DFT results

K2S4ZnZr (#8) by r2SCAN → atomic volume 23 Å^3/atom
Ba2C4KN8Y (#89) by r2SCAN → atomic volume 15 Å^3/atom